Computed values

r2SCAN+rVV10 predicts that Cr2PbSe4 in P2/m, no. 10 has a maximum atomic magnetic moment μ_max of 2.96 Bohr magnetons, a saturation magnetic polarisation Js of 0.42 T, an unsigned degree of spin polarisation at EF of 76 % and a ferromagnetic stabilization energy relative to the lowest competing magnetic order of 6 meV per magnetic atom.
the Bethe-Salpeter equation (on r2SCAN's bands) predicts that KUO3F in I4mm has a BSE binding energy of the lowest singlet exciton of 1.392 eV, a splitting between the lowest singlet and the lowest bright exciton of 678 meV, a total oscillator strength per unit volume of the lowest-energy bright exciton of 1.21 per nm³ and an energy of the lowest singlet exciton relative to the lowest triplet of 338.7 meV.
PBEsol gives Ni3SrS4 in I-42m, no. 121 a calculated density of 4.57 g/cm3 and a Fermi-level density of states of 0.93 per eV per atom.
HSE06 predicts that LiMoO3(OH)·H2O in P2_1, no. 4 has a calculated Eg of 3.91 eV.
r2SCAN+rVV10 gives In4Na3Te8 in P422, no. 89 a ΔEf of -0.60 eV atom⁻¹.
r²SCAN gives Nb10Ba3O20 in P2/m, no. 10 a fraction of incident solar radiation absorbed by a flat surface of 68 %, a daylight transmittance at a film thickness of 200 nm of 0.0 %, a median-to-maximum ratio of the plasma frequencies along the three principal axes of 0.53, a reflectance R at λ = 555 nm of 30 %, a −Re(ε)/Im(ε) at a wavelength of 555 nm of 0.00 and a reflectance difference between polarizations at 555 nm of 5 points.
vdW-DF-cx predicts that BiBr2F in Immm, no. 71 has a calculated density of 5.34 g/cm3 and an energy relative to competing phases of 50 meV/atom.
PBEsol, fully quasi-harmonic gives Os2ScPa in Fm-3m, no. 225 an average linear CTE at 300 K from full quasi-harmonic PBEsol calculations of 7.3 ppm/°C.
HSE06 predicts that Hf2RbN3 in I4/mmm, no. 139 has a calculated Eg (direct) of 2.42 eV and a calculated density of 8.60 g/cm3.
phonons alone in r2SCAN, at 300 K predicts that Sn2Pt3Li in P-3m1, no. 164 has a r2SCAN electron mean free path at 300 K of 12.9 nm.
r2SCAN, of the electrons alone, at long wavelengths predicts that Cu2BrCl in R-3m, no. 166 has a real part of the refractive index of 2.537 and a birefringence magnitude of 0.032.
When CeBaO3 (perovskite, Pnma) is measured, the formation enthalpy is -1688.6 kJ/mol (powder, 298 K, solution calorimetry). r²SCAN predicts that CeBaO3 in Imma, no. 74 has a ΔEf of -3.43 eV atom⁻¹.